| Crystal | Symmetry | Case | Method | Remark | Result |
|---|---|---|---|---|---|
| post-reaction complex of the ligand exchange InF₃ + GeH₄ → InHF₂ + GeH₃F in the gas phase | - | total electron spin 0 | ωB97X-D3(BJ) | - | entropy at 298 K and 1 bar relative to the separated reactants -122.8 J/(mol K); total Hirshfeld charge on the first reactant's atoms -0.25 e |
| extra beryllium atom in CH₂-bridged organosilicate glass (SiCOH) with a CH₂ bridge fraction of 0.25 | - | charge 0 e, most stable site in each amorphous cell, cell-averaged | r2SCAN+rVV10 on r2SCAN geometries | not checked against measurements; the glass is a bond-switching model | solution energy (against bulk Be) 0.75 eV; solution energy (against a free Be atom) -3.13 eV |
| NiAl | Pm3̄m | vacancy-assisted vanadium migration, occupying the Ni lattice site, associated with a missing Ni atom | optB86b-vdW on r2SCAN geometries | not checked against measurements | solute-vacancy binding energy (positive if they attract) 0.11 eV |
| InGaZnO4 (R3m) with Pb on 6.25% of the Zn sites (7.7×10²⁰ cm⁻³) | - | crystal with Ga and Zn in separate layers, periodic array of neutral dopants, at the undoped r2SCAN lattice, site symmetry m, no spin-orbit coupling | LAK on r2SCAN geometries | not checked against measurements; one dopant per cell can't show mixed charge states | number of free carriers per dopant in the host's bands 0.00 |
| zincblende GaAs | - | v_Ga-As_Ga complex, M_tot = 2 μ_B at q = +1, M_tot = 1 μ_B at q = 0 | HISS | the same atoms are lower as another defect; the spin is unsure; from an extrapolated curve; such barriers missed their lab check, and real ones can be far lower | classical capture barrier from the configuration-coordinate curves (electron capture at charge +1) 1.40 eV; classical capture barrier from the configuration-coordinate curves (hole capture at charge 0) 0.01 eV |
| α-Al₂O₃ (0001) (hydroxylated, bridging OH: 15.3 nm⁻²) | - | O atom (in C10H14IrO4; bonded to C; accepting 2 H bonds from O) of the adsorbed product of the step O-H* + Ir(acac)3 → O-Ir(acac)2* + Hacac, adsorbate coverage of 0.73 per nm² | PBEsol ΔSCF on r2SCAN+rVV10 geometries | its lab check passed, but had no case like this; the product may have lower forms | core-level O 1s binding-energy shift (relative to the substrate's own line) 0.15 eV |
| the aqueous conversion of [Ru(C2H7NO)2(H2O)2]²⁺ (octahedral, singlet, ligand bound by 2 alcohol OH and 2 amine N, protonated at coordinated alcohol O ×2) to [Ru(C2H7NO)2(H2O)3]²⁺ (octahedral, singlet, ligand bound by 1 alcohol OH and 2 amine N, protonated at alcohol O and coordinated alcohol O) | - | balanced by liquid water; ligand, in any protonation state: ethanolamine | LC-ωPBE-D3(BJ)/SMD//B3LYP-D4 with no outer waters | not checked against measurements | standard Gibbs energy change at 25 °C 18.2 kJ/mol |
| Co diffusion along the Σ17 (410)[001] symmetric tilt grain boundary in fcc Cu | - | - | DFT-PBEsol | the same calculation in r2SCAN missed its lab check | segregation energy from its most stable site in bulk Cu (negative if bound) 0.00 eV |
| Pb adatom on free-standing O-doped 1H-MoTe₂ monolayer (one upper-face Te replaced by O) | - | - | r2SCAN+rVV10 | not checked against measurements; the saddle is unconfirmed; assumes that the spin changes freely | barrier to pass through the sheet from where it lands (from above) 2.95 eV; barrier to pass through the sheet from where it lands (from below) 2.62 eV |
| tungsten incorporated on the ruthenium sublattice at the Σ5 (210) symmetric tilt grain boundary about [001] in CsCl-type RuAl | - | segregant areal density 2.51 nm^-2 | r2SCAN + Landauer transport | this method missed its lab check on pure metals' clean boundaries; the solute changed the boundary's structure; may not be converged | specific resistance added to the clean boundary's 1.26 fΩ m²; specific resistance 3.06 fΩ m²; mean electron reflection probability 80.4 %; Landauer conductance per area 0.2624 ×10¹⁵ S/m² |
| Br adsorbed on clean Nb(110), coverage 1.1 nm⁻² | - | surface area of 0.92 nm² per cell | r2SCAN+rVV10 | - | number of broken back bonds in the cell 0 |
| a-InGaZnO (In:Ga:Zn = 1:2:1) | - | O atom (bonded to 3 In and 1 Zn; 3.49 Å from the defect) at interstitial H (charge -1; as a hydroxyl; nearest metals Ga at 2.5 Å, In at 2.7 Å, In at 3.0 Å, Ga at 3.1 Å and Zn at 3.1 Å) | HSE06 on r2SCAN geometries | such values missed their lab check; a learned potential made the glass; it may ionize in a larger cell; metals trap two of the electrons, and in HSE06 such forms are almost never as stable as charge +1 | quadrupole coupling C_Q of ¹⁷O 1.74 MHz |
| alpha-GaN | - | Os_Ga, charge 0, spin 1/2, about Cs symmetry, nucleus: Ga with 4 N at 1.93 to 1.95 Å, 3.13 Å from the atom with the most spin, mean of 2 alike | DFT-HSE06 | the sign means little, as η is near 1 | quadrupole coupling eQVzz/h of ⁶⁹Ga -6.08 MHz; field-gradient asymmetry η 0.97 |
| iridium(111) carrying a quarter monolayer of oxygen in fcc hollows, (2×2) | - | band of the symmetric C-H stretch of CH3 bonded to C (one mode per cell) at the reacting site after the step Ru(EtCp)2 → C14H17Ru* + H* (Ru(EtCp)2 dissociates at a C-H bond of an ethyl's CH3), in-plane cell area of 1.0 nm² | DFT-PBEsol | such values missed their lab check in r2SCAN+rVV10; the product may have lower forms | harmonic wavenumber 2945 cm-1 |
| the gas-phase dissociation ZrCl3(O2CH) → ZrCl3 + O2CH | - | - | CCSD(T)//ωB97X-D3(BJ) | not checked against measurements | bond dissociation energy at 0 K 5.45 eV |
| a shorted capacitor of polar (Pca21) Hf0.5Zr0.5O2 (111) between Rh(111) electrodes | - | 6 cation planes thick, ordered alloy, fcc Rh strained to fit the film, abrupt single-domain model, polarization counted from cubic fluorite, with 1 O removed for each outermost cation at its top interface, polarized toward the top interface | RPBE on r2SCAN+rVV10 geometries | not checked against measurements; includes any change in the interface's reconstruction | energy change from the stoichiometric interface (relative to O2 at 0 K, uncorrected) 3.15 eV per O removed |
| a-InGaZnO (In:Ga:Zn = 10:1:1) | - | O atom (bonded to 4 In; 2.50 Å from the defect) at interstitial H (charge -1; as H on metal; nearest metals Zn at 1.8 Å, In at 1.9 Å, In at 2.9 Å, In at 3.3 Å and In at 3.4 Å) | DFT-r2SCAN | such values missed their lab check; a learned potential made the glass; the structure isn't a minimum in HSE06; usually not the lowest form at this charge; the sign means little, as η is near 1 | quadrupole coupling C_Q of ¹⁷O 2.09 MHz; field-gradient asymmetry η 0.95 |
| additional iridium atom in the amorphous TiO₂ matrix | - | electron chemical potential at midgap | HSE06 on r2SCAN geometries | not checked against measurements; a learned potential made the glass | most stable charge state 3 e |
| additional antimony atom in the amorphous AlN matrix | - | charge +2 e, most stable site in each amorphous cell, cell-averaged | DFT-r2SCAN | this method missed its lab check; a learned potential made the glass | distance from Sb to its nearest atom 2.04 Å |
| a-InGaZnO₄ (low density, 5.53 g/cc) | - | O atom (neighbours Ga at 1.82 Å (which has 4 O), Ga at 1.89 Å (4 O), Zn at 1.97 Å (4 O)), quenched sample no. 7, free of defects, convolved with a 1 eV broadening function, energies calibrated on the observed peak of ZnO | r2SCAN with half a core hole | such values missed their lab check; a learned potential made the glass | onset of the O K-edge absorption (where the cross-section reaches 0.25 Mb) 532.79 eV; centroid of the O K-edge absorption (over 528 to 548 eV) 538.96 eV; peak energy of the O K-edge absorption (the only peak) 535.6 eV |
| gaseous GeMeCl3 | - | name: trichloro(methyl)germane | binary-encounter-Bethe (BEB) theory on G0W0 levels//ωB97X-D3(BJ) | not checked against measurements | total electron-impact ionization cross section at 12 eV 0.0485 Å²; total electron-impact ionization cross section at 15 eV 1.92 Å²; total electron-impact ionization cross section at 20 eV 5.93 Å²; total electron-impact ionization cross section at 30 eV 11.4 Å²; total electron-impact ionization cross section at 50 eV 15.5 Å²; total electron-impact ionization cross section at 70 eV 16.2 Å² |
| gas-phase ion-pair formation e⁻ + Mo(acac)3 → Mo(acac)2⁺ + acac⁻ + e⁻ | - | acac: acetylacetonato | PBE0-D3(BJ)//ωB97X-D3(BJ) | not checked against measurements | thermochemical threshold energy at 0 K 7.14 eV |
| α-cristobalite SiO₂(101) slab bearing 4.9 single silanols (≡Si-OH) per square nanometer of surface | - | band of the C-H stretch of CH3 bonded to N (the lower in wavenumber of 2 such; one mode per cell) at the reacting site after the step La-O-H* + Hf(NMe2)4 → La-O-Hf(NMe2)3* + HNMe2 (earlier: LaCp3 binds at O-H and loses Cp as CpH, then H2O replaces the grafted group's Cp with OH, releasing CpH (twice)), in-plane cell area of 1.6 nm² | DFT-PBEsol | another conformer than in r2SCAN+rVV10; other bonds also changed, which the equation doesn't show; the product may have lower forms | mean length of the stretching bonds 1.116 Å |
| a single Ti adatom on Si(111), with one F on each top Si atom | - | - | rev-vdW-DF2 | the same calculation in r2SCAN+rVV10 missed its lab check on barriers; the adatom is metastable, as it's lower once it enters or rearranges the surface; it may sink or react before it hops; an idealized termination | hopping diffusion barrier in the easiest direction 0.359 eV |